Simulation summary

At the G0W0@ωB97X-D3(BJ)//ωB97X-D3(BJ) level, gaseous PMe2(NHtBu) (name: (tert-butylamino)dimethylphosphine) (remark: not checked against measurements) shows a binding energy of occupied level 14 (counted from the highest, with levels of like energy grouped) of 22.3 eV, a binding energy of occupied level 15 (counted from the highest, with levels of like energy grouped) of 23.1 eV, a binding energy of occupied level 16 (counted from the highest, with levels of like energy grouped) of 24.6 eV and a binding energy of occupied level 17 (counted from the highest, with levels of like energy grouped) of 27.7 eV.
According to G0W0@ωB97X-D3(BJ)//ωB97X-D3(BJ), gaseous Hmmp (name: 1-methoxy-2-methyl-2-propanol) (remark: not checked against measurements) has a binding energy of occupied level 14 (counted from the highest, with levels of like energy grouped) of 21.4 eV, a binding energy of occupied level 15 (counted from the highest, with levels of like energy grouped) of 22.5 eV, a binding energy of occupied level 16 (counted from the highest, with levels of like energy grouped) of 23.4 eV, a binding energy of occupied level 17 (counted from the highest, with levels of like energy grouped) of 25.2 eV, a binding energy of occupied level 18 (counted from the highest, with levels of like energy grouped) of 31.2 eV and a binding energy of occupied level 19 (counted from the highest, with levels of like energy grouped) of 32.3 eV.
At the G0W0@ωB97X-D3(BJ)//ωB97X-D3(BJ) level, gaseous TeCl(NHtBu) (name: (tert-butylamido)chlorotellurium) (remark: not checked against measurements) shows a binding energy of occupied level 14 (counted from the highest, with levels of like energy grouped) of 16.4 eV, a binding energy of occupied level 15 (counted from the highest, with levels of like energy grouped) of 18.5 eV, a binding energy of occupied level 16 (counted from the highest, with levels of like energy grouped) of 19.7 eV, a binding energy of occupied level 17 (counted from the highest, with levels of like energy grouped) of 22.6 eV, a binding energy of occupied level 18 (counted from the highest, with levels of like energy grouped) of 24.5 eV and a binding energy of occupied level 19 (counted from the highest, with levels of like energy grouped) of 24.7 eV.
According to G0W0@ωB97X-D3(BJ)//ωB97X-D3(BJ), gaseous GaCl3(OMe2) (name: trichloro(dimethyl ether)gallium) (remark: not checked against measurements) has a binding energy of occupied level 14 (counted from the highest, with levels of like energy grouped) of 22.9 eV, a binding energy of occupied level 15 (counted from the highest, with levels of like energy grouped) of 24.2 eV, a binding energy of occupied level 16 (counted from the highest, with levels of like energy grouped) of 24.6 eV, a binding energy of occupied level 17 (counted from the highest, with levels of like energy grouped) of 24.7 eV, a binding energy of occupied level 18 (counted from the highest, with levels of like energy grouped) of 24.9 eV and a binding energy of occupied level 19 (counted from the highest, with levels of like energy grouped) of 27.4 eV.
At the G0W0@ωB97X-D3(BJ)//ωB97X-D3(BJ) level, gaseous SnEtCl3 (name: trichloro(ethyl)tin) (remark: not checked against measurements) shows a binding energy of occupied level 14 (counted from the highest, with levels of like energy grouped) of 25.0 eV and a binding energy of occupied level 15 (counted from the highest, with levels of like energy grouped) of 25.6 eV.
According to G0W0@ωB97X-D3(BJ)//ωB97X-D3(BJ), gaseous InCl3(thf) (name: trichloro(tetrahydrofuran)indium) (remark: not checked against measurements) has a binding energy of occupied level 14 (counted from the highest, with levels of like energy grouped) of 21.0 eV, a binding energy of occupied level 15 (counted from the highest, with levels of like energy grouped) of 23.6 eV, a binding energy of occupied level 16 (counted from the highest, with levels of like energy grouped) of 23.7 eV, a binding energy of occupied level 17 (counted from the highest, with levels of like energy grouped) of 24.2 eV, a binding energy of occupied level 18 (counted from the highest, with levels of like energy grouped) of 25.1 eV and a binding energy of occupied level 19 (counted from the highest, with levels of like energy grouped) of 25.4 eV.